DFT (r2SCAN) predicts that La5Tl3 intermetallic in I4/mcm, #140 has a lanthanum 5d occupation number per atom of 2.0, a DOS-weighted average of E − EF over occupied La 5d states of -1.27 eV, a lanthanum 4f occupation number per atom of 0.1, a DOS-weighted average of E − EF over occupied La 4f states of -0.80 eV, a thallium 6s occupation number per atom of 1.3 and a DOS-weighted average of E − EF over occupied Tl 6s states of -6.47 eV.
DFT (r2SCAN) predicts that Ho2CF2 in P-3m1, #164 has a holmium 5d occupation number per atom of 1.6, a centroid of the occupied Ho 5d PDOS (E_VBM = 0) of -3.12 eV, a carbon 2p occupation number per atom of 3.5, a centroid of the occupied C 2p PDOS (E_VBM = 0) of -0.74 eV, a fluorine 2p occupation number per atom of 5.5 and a centroid of the occupied F 2p PDOS (E_VBM = 0) of -6.83 eV.
r2SCAN+rVV10 predicts that C14H14N2O3 in P-1 has a nitrogen 2p occupation number per atom of 3.5 and a centroid of the occupied N 2p PDOS (E_VBM = 0) of -5.47 eV.
r2SCAN+rVV10 predicts that Ca2InBi4 intermetallic in I4/mmm, #139 has an indium 5s occupation number per atom of 1.6, a DOS-weighted average of E − EF over occupied In 5s states of -4.69 eV, an indium 5p occupation number per atom of 1.9, a bismuth 6s occupation number per atom of 1.9, a DOS-weighted average of E − EF over occupied Bi 6s states of -10.82 eV and a bismuth 6p occupation number per atom of 3.6.
r2SCAN+U gives the yttrium nickel aluminum oxide Y2NiAlO6 in P21/c, #14 an yttrium 4d occupation number per atom of 1.2, a centroid of the occupied Y 4d PDOS (E_VBM = 0) of -3.05 eV, a nickel 3d occupation number per atom of 8.1, a centroid of the occupied Ni 3d PDOS (E_VBM = 0) of -3.42 eV, an aluminum 3p occupation number per atom of 0.6 and a centroid of the occupied Al 3p PDOS (E_VBM = 0) of -4.07 eV.
r2SCAN+U gives Ag3Ni3PdO8 in C2/m an oxygen 2p occupation number per atom of 5.0 and a DOS-weighted average of E − EF over occupied O 2p states of -3.99 eV.
DFT (r2SCAN) gives Ba5Pb3 intermetallic in I4/mcm, #140 a barium 5p occupation number per atom of 6.0, a DOS-weighted average of E − EF over occupied Ba 5p states of -14.32 eV, a lead 6s occupation number per atom of 1.8, a DOS-weighted average of E − EF over occupied Pb 6s states of -7.88 eV, a lead 6p occupation number per atom of 4.1 and a DOS-weighted average of E − EF over occupied Pb 6p states of -1.04 eV.
DFT (r2SCAN) predicts that Yb3Rh3Ga8 intermetallic in Immm, #71 has an ytterbium 5d occupation number per atom of 1.9, a DOS-weighted average of E − EF over occupied Yb 5d states of -3.59 eV, an ytterbium 4f occupation number per atom of 13.7, a DOS-weighted average of E − EF over occupied Yb 4f states of -0.33 eV, a rhodium 4d occupation number per atom of 8.3 and a DOS-weighted average of E − EF over occupied Rh 4d states of -2.52 eV.
r2SCAN+U+rVV10 gives the nickel iron chloride NiFe2Cl8 in C2/m, #12 a nickel 3d occupation number per atom of 8.3, a centroid of the occupied Ni 3d PDOS (E_VBM = 0) of -3.02 eV, an iron 3d occupation number per atom of 5.8, a centroid of the occupied Fe 3d PDOS (E_VBM = 0) of -5.25 eV, a chlorine 3p occupation number per atom of 5.5 and a centroid of the occupied Cl 3p PDOS (E_VBM = 0) of -1.62 eV.
r2SCAN+U predicts that UP2O7 in P1, #1 has a uranium 6d occupation number per atom of 1.4, a centroid of the occupied U 6d PDOS (E_VBM = 0) of -5.69 eV, a uranium 5f occupation number per atom of 2.6, a centroid of the occupied U 5f PDOS (E_VBM = 0) of -1.04 eV, a phosphorus 3p occupation number per atom of 1.0 and a centroid of the occupied P 3p PDOS (E_VBM = 0) of -7.00 eV.
r2SCAN+rVV10 predicts that the potassium lead magnesium chloride K2PbMgCl6 in P21/c, #14 has a potassium 3p occupation number per atom of 6.0, a centroid of the occupied K 3p PDOS (E_VBM = 0) of -11.52 eV, a lead 6s occupation number per atom of 2.0, a centroid of the occupied Pb 6s PDOS (E_VBM = 0) of -5.60 eV, a lead 6p occupation number per atom of 1.2 and a chlorine 3p occupation number per atom of 5.7.
DFT (r2SCAN) gives baghdadite (Ca3ZrSi2O9) a zirconium 4d occupation number per atom of 1.8, a centroid of the occupied Zr 4d PDOS (E_VBM = 0) of -2.69 eV, a silicon 3p occupation number per atom of 0.9, a centroid of the occupied Si 3p PDOS (E_VBM = 0) of -3.76 eV, an oxygen 2p occupation number per atom of 5.2 and a centroid of the occupied O 2p PDOS (E_VBM = 0) of -2.00 eV.
r2SCAN+rVV10 predicts that GeSe in R-3m has a germanium 4s occupation number per atom of 1.6, a DOS-weighted average of E − EF over occupied Ge 4s states of -8.68 eV, a germanium 4p occupation number per atom of 2.2, a selenium 4p occupation number per atom of 4.3 and a DOS-weighted average of E − EF over occupied Se 4p states of -4.24 eV.
DFT (r2SCAN) gives the titanium platinum nitride Ti2PtN in Cmcm, #63 a titanium 3d occupation number per atom of 2.7, a DOS-weighted average of E − EF over occupied Ti 3d states of -2.71 eV, a platinum 5d occupation number per atom of 8.9, a DOS-weighted average of E − EF over occupied Pt 5d states of -3.74 eV, a nitrogen 2p occupation number per atom of 4.1 and a DOS-weighted average of E − EF over occupied N 2p states of -5.46 eV.
DFT (r2SCAN) gives La3Pd2CuAl3 in P-62m a lanthanum 5d occupation number per atom of 2.2, a DOS-weighted average of E − EF over occupied La 5d states of -2.28 eV, a lanthanum 4f occupation number per atom of 0.2, a DOS-weighted average of E − EF over occupied La 4f states of -1.81 eV, a palladium 4d occupation number per atom of 9.2 and a DOS-weighted average of E − EF over occupied Pd 4d states of -3.47 eV.
DFT (r2SCAN) gives ordered RhSn0.75Ge0.25 in Pm, #6 a germanium 4s occupation number per atom of 1.4, a DOS-weighted average of E − EF over occupied Ge 4s states of -8.87 eV, a germanium 4p occupation number per atom of 2.5 and a DOS-weighted average of E − EF over occupied Ge 4p states of -3.50 eV.
r2SCAN+rVV10 predicts that C11H11N3O6S in Cc, #9 has a nitrogen 2p occupation number per atom of 3.0, a centroid of the occupied N 2p PDOS (E_VBM = 0) of -6.73 eV, a sulfur 3p occupation number per atom of 1.5 and a centroid of the occupied S 3p PDOS (E_VBM = 0) of -6.93 eV.
r2SCAN+rVV10 predicts that the strontium silver antimonide SrAgSb in P-62m, #189 has a silver 4d occupation number per atom of 9.9, a DOS-weighted average of E − EF over occupied Ag 4d states of -4.91 eV, an antimony 5s occupation number per atom of 1.7, a DOS-weighted average of E − EF over occupied Sb 5s states of -9.55 eV, an antimony 5p occupation number per atom of 4.6 and a DOS-weighted average of E − EF over occupied Sb 5p states of -2.44 eV.
DFT (r2SCAN) predicts that the rubidium cadmium gallium fluoride RbCdGaF6 in Imma, #74 has a gallium 4p occupation number per atom of 0.6, a centroid of the occupied Ga 4p PDOS (E_VBM = 0) of -3.47 eV, a fluorine 2p occupation number per atom of 5.7 and a centroid of the occupied F 2p PDOS (E_VBM = 0) of -1.79 eV.
DFT (r2SCAN) predicts that ordered LaPd2Ga0.5Al1.5 in P-4m2, #115 has a gallium 4s occupation number per atom of 1.2, a DOS-weighted average of E − EF over occupied Ga 4s states of -6.45 eV, a gallium 4p occupation number per atom of 2.1, a DOS-weighted average of E − EF over occupied Ga 4p states of -2.68 eV, an aluminum 3p occupation number per atom of 2.0 and a DOS-weighted average of E − EF over occupied Al 3p states of -2.62 eV.
r2SCAN+rVV10 predicts that the potassium copper chloride K2Cu2Cl7 in P-1, #2 has a potassium 3p occupation number per atom of 6.0, a centroid of the occupied K 3p PDOS (E_VBM = 0) of -11.69 eV, a copper 3d occupation number per atom of 9.3, a centroid of the occupied Cu 3d PDOS (E_VBM = 0) of -2.43 eV, a chlorine 3p occupation number per atom of 5.5 and a centroid of the occupied Cl 3p PDOS (E_VBM = 0) of -1.91 eV.
DFT (r2SCAN) gives HoFe6Sn6 intermetallic in Immm, #71 a tin 5p occupation number per atom of 2.9 and a DOS-weighted average of E − EF over occupied Sn 5p states of -3.84 eV.
DFT (r2SCAN) predicts that the titanium rhodium germanide Ti6RhGe2 in P-62m, #189 has a germanium 4p occupation number per atom of 3.2 and a DOS-weighted average of E − EF over occupied Ge 4p states of -3.04 eV.
DFT (r2SCAN) predicts that SrCaCuGe2Si in Fmmm, #69 has a copper 3d occupation number per atom of 9.8, a DOS-weighted average of E − EF over occupied Cu 3d states of -3.43 eV, a germanium 4s occupation number per atom of 1.5, a DOS-weighted average of E − EF over occupied Ge 4s states of -8.86 eV, a germanium 4p occupation number per atom of 3.5 and a DOS-weighted average of E − EF over occupied Ge 4p states of -2.75 eV.
DFT (r2SCAN) predicts that MnFe6Co5 intermetallic in Cmmm, #65 has a manganese 3d occupation number per atom of 5.9, a DOS-weighted average of E − EF over occupied Mn 3d states of -1.82 eV, an iron 3d occupation number per atom of 6.7, a DOS-weighted average of E − EF over occupied Fe 3d states of -3.08 eV, a cobalt 3d occupation number per atom of 7.8 and a DOS-weighted average of E − EF over occupied Co 3d states of -2.75 eV.
DFT (r2SCAN) predicts that Rb7Au4H in C2/m has a rubidium 4p occupation number per atom of 6.0, a DOS-weighted average of E − EF over occupied Rb 4p states of -13.15 eV, a gold 5d occupation number per atom of 9.9, a DOS-weighted average of E − EF over occupied Au 5d states of -4.09 eV, a hydrogen 1s occupation number per atom of 1.6 and a DOS-weighted average of E − EF over occupied H 1s states of -2.86 eV.
DFT (r2SCAN) predicts that TlAgCd2F8 in Pmmm has a cadmium 4d occupation number per atom of 10, a DOS-weighted average of E − EF over occupied Cd 4d states of -7.55 eV, a fluorine 2p occupation number per atom of 5.7 and a DOS-weighted average of E − EF over occupied F 2p states of -4.57 eV.
DFT (r2SCAN) predicts that Y6RhPd2 intermetallic in P21/c, #14 has an yttrium 4d occupation number per atom of 1.9, a DOS-weighted average of E − EF over occupied Y 4d states of -1.75 eV, a rhodium 4d occupation number per atom of 8.4, a DOS-weighted average of E − EF over occupied Rh 4d states of -3.07 eV, a palladium 4d occupation number per atom of 9.3 and a DOS-weighted average of E − EF over occupied Pd 4d states of -3.60 eV.
DFT (r2SCAN) gives K4(H2P2O7)2·H2O in C2/c, #15 a potassium 3p occupation number per atom of 6.0, a centroid of the occupied K 3p PDOS (E_VBM = 0) of -10.55 eV, a hydrogen 1s occupation number per atom of 0.4, a centroid of the occupied H 1s PDOS (E_VBM = 0) of -6.72 eV, a phosphorus 3p occupation number per atom of 1.1 and a centroid of the occupied P 3p PDOS (E_VBM = 0) of -4.92 eV.
DFT (r2SCAN) gives Y3NiIr2Al3 intermetallic in P-62m, #189 an yttrium 4d occupation number per atom of 2.1, a DOS-weighted average of E − EF over occupied Y 4d states of -2.72 eV, a nickel 3d occupation number per atom of 8.9, a DOS-weighted average of E − EF over occupied Ni 3d states of -1.99 eV, an iridium 5d occupation number per atom of 8.2 and a DOS-weighted average of E − EF over occupied Ir 5d states of -2.73 eV.
DFT (r2SCAN) gives Ba4Ge2O in P21/m, #11 an oxygen 2p occupation number per atom of 5.2 and a DOS-weighted average of E − EF over occupied O 2p states of -4.04 eV.
DFT (r2SCAN) gives the platinum indium germanide Pt2InGe in Pmmn, #59 a platinum 5d occupation number per atom of 9.0, a DOS-weighted average of E − EF over occupied Pt 5d states of -3.85 eV, an indium 5s occupation number per atom of 1.2, a DOS-weighted average of E − EF over occupied In 5s states of -5.90 eV, an indium 5p occupation number per atom of 1.9 and a DOS-weighted average of E − EF over occupied In 5p states of -3.85 eV.